DFT results

Task: estimate the HSE06 result for BaHgPb (P63/mmc).
Answer: density of states N(E) averaged over approximately EF ± 0.2 eV 0.063 states/eV per atom

Task: estimate the r²SCAN result for YNbSe4 (C2/c) (+0.75% biaxial strain in the (100) plane).
Answer: elastic strain energy 0.891 meV atom⁻¹ and avg. in-plane stress (+ = tension) 0.861 GPa

Task: estimate the GGA-PBEsol result for Co2FePtNi2 (P4mm).
Answer: total magnetic moment per atom 1.3 μ_B/atom

Q: What does r2SCAN+SOC give for Mo2NiPt (Pmm2)?
A: The density of states N(E) averaged over approximately EF ± 0.2 eV is 0.769 states/eV per atom and the mean Fermi velocity ⟨vF⟩ is 3.372 10⁵ m/s.

Q: What does SevenNet-0 (machine-learned potential) give for Mg2ScMoO6 (C2/m)?
A: The cell volume per atom is 11 Å3/atom.

Q: What does GGA-PBEsol give for AgBiSiSe4 (C2) (C2 order)?
A: The cell volume per atom is 26 Å3/atom.

Q: What does r²SCAN give for Ba2SiS4 (Ama2)?
A: The theoretical density is 3.579 g/cm^3, the average nearest-neighbor distance is 2.382 Å, the unit-cell edge length a is 10.15 Å, the b-axis lattice constant is 10.64 Å, the lattice parameter c is 7.404 Å and the d_avg (Ba site to first-shell neighbours) is 3.193 Å.
As measured, Ba2SiS4 (orthorhombic, Pnma) has a density of 3.88 g/cm³ (direct density measurement).

Task: estimate the r²SCAN result for ordered Zn0.5Hg0.5Se0.75S0.25 (Pm).
Answer: CBM effective mass 0.06 m₀

Q: What does r²SCAN give for TaMo2 (Fd-3m) (on the lattice of TaCr2)?
A: The density of states N(E) averaged over approximately EF ± 0.2 eV is 1.069 states/eV per atom, the GH is 74.08 GPa, the isotropic Young's modulus in the Voigt–Reuss–Hill (VRH) scheme is 212.2 GPa, the elastic stiffness coefficient c11 is 593.9 GPa, the elastic stiffness coefficient c12 is 489.6 GPa and the elastic stiffness coefficient c44 is 93.76 GPa.

Task: estimate the HLE17 result for Rb3TcO4 (I-42m) (+1% uniaxial strain along [100]).
Answer: CBM effective mass 2.82 m₀

Task: estimate the LDA result for InGaMgO4 (R3m) (+1.6% biaxial strain in the (0001) plane).
Answer: CBM effective mass 0.25 m₀

Q: What does optB88-vdW give for AgGaS2 (R-3m) (+2.25% shear strain between [11-20] and [1-100]) (remark: doubtful)?
A: The CBM effective mass is 0.32 m₀.